DFT results

When ordered GaSe0.5S0.5 [Pmn21, No. 31] is calculated with r2SCAN (remark: doubtful: two programs disagree under PBEsol), the b is 5.692 Å.
When monoclinic wolframite-type CuWO4 [P2/c, No. 13] is calculated with PBEsol (remark: not the ground state; doubtful), the b is 5.525 Å and the c is 5.030 Å.